crystal, case, functional, remark, C 1s binding energy shift with respect to C bonded to 3 H and N in gas-phase dimethylamine [eV]
surface-fluorinated (-111)-oriented monoclinic HfO2 (fluorine areal density 18.3 nm⁻²), "C atom (bonded to 3 H and N; one of 2 alike) of intact adsorbed HNMe2, areal coverage of 0.76 per square nanometer", PBEsol ΔSCF on r²SCAN+rVV10 geometries, "not checked against measurements; the surface is metastable, as it has a lower form; a bond of the surface opens", 0.15